First-principles data

At the DFT (PBE) level, oxygen incorporated on the nitrogen sublattice (ON) (site 2 of 2) in delta3-molybdenum mononitride (12.5% O) shows a lattice constant a of 5.734 Å, a lattice constant c of 5.717 Å, a mean distance from the doped site to its 6 nearest neighbours of 2.240 Å and a change in volume per atom of 0.341 %.

At the revPBE+D3 level, a free-standing 2D crystal of Ga4Te2SeS (remark: doubtful) shows an electron affinity of 3.39 eV.